Formula, Space group, System, Functional, Remark, Result
tetragonal Ti5Co4Al, "P4/mmm, no. 123", -, DFT-PBEsol, without LO-TO splitting, highest-frequency Γ mode without LO–TO splitting 316 cm^-1
tetragonal Pb3O4, "P42/mbc, no. 135", "point defect Se(O) (site 2 of 2), 1 in 16", DFT-HSE06, doubtful: it includes the strain energy of another functional's geometry, ΔE_sub 2.09 eV
rhombohedral CdCN2, "R-3m, no. 166", "(11-20) surface plane, 5.3 Å film", DFT-PBEsol, -, surface energy σ 0.50 J/m2
tetragonal FeAl2, "P4/mmm, no. 123", "point defect Zn(Fe), 1 in 8", MACE-MPA-0 (machine-learned potential), -, ΔE_sub 1.32 eV
monoclinic VSnPtS6, "Cm, no. 8", "isolated sheet, 1 layer", r2SCAN+D3(BJ), doubtful: it includes the strain energy of another functional's geometry, formation energy from the elements -0.57 eV atom⁻¹
rhombohedral GaAl3As3Bi, "R3m, no. 160", -, DFT-PBEsol, -, K_0 62 GPa
tetragonal Ga2GeSe, "I-42d, no. 122", -, DFT-PBEsol, -, volume 23.9 Å3/atom
trigonal Mg7In2Ga, "P3m1, no. 156", -, DFT-HSE06, -, density of states within about 0.4 eV of the Fermi energy 0.290 states/eV per atom